First-principles data

| compound | space group | functional | result |
|---|---|---|---|
| BiLa$_{12}$Ru$_6$ | Im$\bar{3}$ | r²SCAN | interband ε2 (0.5 eV) 35; interband ε2 (0.75 eV) 36; interband ε2 (1 eV) 38; interband ε2 (1.25 eV) 38; interband ε2 (1.5 eV) 29; interband ε2 (2 eV) 21 |
| Ag2Au9Sb | P4/mmm | r²SCAN | permittivity at 633 nm (ε1) -14; permittivity at 633 nm (ε2) 10 |
| mullite-type Al$_2$Bi$_2$Ga$_2$O$_9$ | - | r²SCAN | energy above hull 13 meV/atom; cohesive energy 5.11 eV/atom; density 6.64 g/cm³; formation energy with spin-orbit coupling -2.183 eV/atom |
| B$_4$FeRh$_4$Y$_2$ | Fmmm | r²SCAN | states at the Fermi level 0.18 per eV per atom |